Computed values

surface reaction CHCHO_ads → HCO_ads + CH_ads over Rh(211) by harmonic transition-state theory on r2SCAN+rVV10//rev-vdW-DF2 (remark: the same calculation in rev-vdW-DF2 missed its lab check on barriers; the slab's lower magnetic state isn't used) → log10 of the forward rate constant in s⁻¹ (200 °C) 4.8, log10 of the forward rate constant in s⁻¹ (300 °C) 6.2, log10 of the forward rate constant in s⁻¹ (400 °C) 7.2, log10 of the backward rate constant in s⁻¹ (300 °C, per site at unit coverages) -0.8